Calculated properties

vdW-DF2 predicts that YPdP in P63/mmc, No. 194 (remark: without LO-TO splitting) has a highest optical phonon frequency at Γ of 266 cm^-1.